Simulation summary

Q: What does rev-vdW-DF2 give for AsGa2In2P2Sb [Pm] (Pm-type order, 46% pairs of dissimilar atoms) (remark: doubtful: it includes the strain energy of another functional's geometry)?
A: The E − E(Pm order, 62% unlike pairs) is 22.26 meV per atom.

Task: estimate the DFT-PBE result for As2In4NP [P1].
Answer: E − E(Pm order, 62% unlike pairs) 5.441 meV per atom